Relaxed structures from a DFT study of Ca on Ga's site next to Sc on Ga's site in GaN (P63mc)

They can include metastable forms, forms that only their symmetry keeps from distorting, and reference structures, such as a clean host or a free molecule. Many lattices were held, and may come from another functional. Learned potentials proposed many of the starting structures, and made any amorphous part.

A supercell with the defect (1 Ca, 76 Ga, 78 N and 1 Sc atoms, charge -1), relaxed in r2SCAN:
156
Lattice="11.1438 -2.7574 5.1846 -1.592 -8.2721 10.3692 6.3679 -5.5148 -10.3692" pbc="T T T"
N 7.96 -6.711 -8.508
Ga 6.356 -7.398 -7.793
N 6.361 -7.353 -5.831
N 9.538 -7.36 -5.826
N 12.693 -7.358 -5.829
N 4.765 -4.597 -5.82
Ga 6.373 -9.185 -5.198
Ga 4.777 -6.432 -5.187
Ga 11.117 -6.431 -5.188
Ga 7.951 -6.441 -5.148
N 6.384 -9.183 -3.253
N 9.561 -9.194 -3.238
N 12.729 -9.195 -3.233
N 15.912 -9.193 -3.235
N 7.953 -6.459 -3.194
N 4.778 -6.435 -3.231
N 11.117 -6.431 -3.232
N 3.182 -3.684 -3.239
N 6.342 -3.664 -3.194
Ga 4.788 -10.066 -2.617
Ga 7.966 -10.101 -2.605
Ga 11.144 -10.116 -2.592
Ga 14.325 -10.111 -2.595
Ga 6.363 -7.356 -2.579
Ga 9.543 -7.36 -2.581
Ga 12.697 -7.356 -2.591
Ga 15.861 -7.334 -2.598
Ga 4.769 -4.598 -2.582
Ga 7.955 -4.596 -2.623
N 7.968 -10.087 -0.665
N 4.776 -9.951 -0.694
N 7.964 -4.59 -0.653
N 3.226 -1.878 -0.668
N 6.492 -12.934 -0.623
N 11.148 -10.111 -0.639
N 14.326 -10.108 -0.643
N 12.728 -7.355 -0.639
N 3.166 -7.318 -0.641
N 6.38 -7.329 -0.63
N 9.559 -7.348 -0.632
N 4.783 -4.607 -0.633
N 11.154 -4.597 -0.633
Sc 4.733 -11.927 -0.112
Ga 11.169 -11.95 0.006
Ga 8.049 -11.932 -0.018
Ga 14.332 -11.945 -0.009
Ga 6.387 -9.161 0.002
Ga 9.559 -9.185 0.007
Ga 12.737 -9.189 0.002
Ga 3.172 -9.148 0.007
Ga 4.777 -6.437 0.006
Ga 7.969 -6.419 -0.004
Ga 11.146 -6.434 0.005
Ga 14.323 -6.437 -0.004
Ga 3.196 -3.693 0.006
Ga 6.375 -3.68 -0.007
Ga 9.552 -3.682 -0.017
Ga 1.62 -0.997 -0.02
N 14.338 -11.935 1.937
N 4.534 -11.814 1.878
N 8.208 -11.814 1.863
N 6.374 -3.678 1.95
N 9.548 -3.692 1.93
N 9.546 -14.704 1.952
N 11.213 -11.943 1.955
N 6.374 -9.2 1.956
N 12.742 -9.181 1.952
N 3.148 -9.136 1.956
N 9.589 -9.139 1.954
N 4.785 -6.451 1.957
N 1.574 -6.425 1.955
N 7.962 -6.432 1.952
N 11.154 -6.42 1.951
N 3.214 -3.735 1.954
Ca 6.378 -12.87 2.555
Ga 12.769 -12.867 2.599
Ga 9.608 -12.847 2.586
Ga 4.733 -10.077 2.587
Ga 8.008 -10.084 2.584
Ga 11.151 -10.105 2.588
Ga 14.327 -10.101 2.592
Ga 6.376 -7.365 2.592
Ga 3.168 -7.325 2.597
Ga 9.564 -7.327 2.596
Ga 12.735 -7.346 2.596
Ga 1.586 -4.59 2.585
Ga 4.796 -4.619 2.593
Ga 7.958 -4.599 2.592
Ga 11.144 -4.588 2.58
Ga 3.189 -1.892 2.582
Ga 6.357 -1.837 2.588
N 14.183 -15.702 4.487
N 9.555 -12.864 4.549
N 1.593 -10.111 4.54
N 4.771 -10.106 4.55
N 7.963 -10.111 4.547
N 11.141 -10.108 4.545
N 6.365 -7.367 4.546
N 9.548 -7.354 4.548
N 3.18 -7.346 4.548
N 12.73 -7.34 4.548
N 1.593 -4.594 4.54
N 4.776 -4.604 4.544
N 7.936 -4.625 4.544
N 11.124 -4.602 4.52
N 12.743 -12.868 4.553
N 6.366 -12.867 4.791
Ga 12.686 -14.715 5.187
Ga 4.765 -11.946 5.218
Ga 7.964 -11.945 5.226
Ga 11.144 -11.948 5.188
Ga 3.184 -9.189 5.178
Ga 6.368 -9.205 5.184
Ga 9.548 -9.193 5.188
Ga 12.722 -9.175 5.187
Ga 7.951 -6.451 5.188
Ga 1.591 -6.428 5.184
Ga 4.78 -6.439 5.18
Ga 11.135 -6.431 5.19
Ga 3.187 -3.678 5.179
Ga 6.36 -3.68 5.182
Ga 9.525 -3.705 5.179
N 12.663 -14.704 7.137
N 11.137 -11.943 7.141
N 3.186 -9.189 7.126
N 6.368 -9.197 7.143
N 9.541 -9.204 7.141
N 11.108 -6.483 7.139
N 1.605 -6.428 7.133
N 4.785 -6.434 7.128
N 7.956 -6.44 7.141
N 7.976 -11.937 7.183
Ga 9.554 -12.869 7.785
Ga 12.728 -12.865 7.767
Ga 1.607 -10.121 7.766
Ga 4.77 -10.106 7.787
Ga 7.959 -10.109 7.797
Ga 11.135 -10.109 7.782
Ga 0.042 -7.371 7.796
Ga 3.2 -7.355 7.763
Ga 6.367 -7.358 7.774
Ga 9.535 -7.377 7.786
N 4.784 -10.11 9.736
N 11.141 -10.108 9.74
N 3.244 -7.366 9.7
N 6.385 -7.352 9.721
N 9.554 -7.362 9.743
N 7.968 -10.102 9.752
Ga 11.15 -11.95 10.37
Ga 3.188 -9.192 10.367
Ga 6.366 -9.184 10.367
Ga 9.557 -9.193 10.403
N 11.154 -11.953 12.319
N 6.356 -9.183 12.311
N 9.558 -9.195 12.381
Ga 7.92 -10.135 12.934
